Formula & Case & Functional & Remark & Reaction energy (each species adsorbed separately) [eV] \\
\hline
AlH(CH$_3$)$_2$* → AlH(CH$_3$)* + CH$_3$* on the (001) face of θ-CuAl$_2$, Al-terminated, with 2.2 hfac nm⁻² preadsorbed & 1.83 nm² cell, hfac: hexafluoroacetylacetonate & optB88-vdW//rev-vdW-DF2 & this method puts whole depositions too far uphill; the layer rearranges into a lower form than its reference; the surface itself rearranges; the search may have missed a lower arrangement of the layer & -0.41 \\
Cl-transfer step from adsorbed SiCl$_4$ to the Rh(100) surface, SiCl$_4$* → SiCl$_3$* + Cl* & - & RPBE//rev-vdW-DF2 & not checked against measurements & -1.66 \\
CH$_3$CH$_2$I(ads) → CH$_2$CH$_2$I(ads) + H(ads) on Ir(111) at a Cl precoverage of 7.8 nm⁻² & A = 1.03 nm² & optB88-vdW//rev-vdW-DF2 & not checked against measurements; the search may have missed a lower arrangement of the layer & 1.03 \\
the reaction Al(CH3CH(CH2)CH3)2(CH3)* → Al(CH3CH(CH2)CH3)2* + CH3* on Al-terminated D023-ZrAl3(110) & - & optB88-vdW//rev-vdW-DF2 & this method puts whole depositions too far uphill & -0.10 \\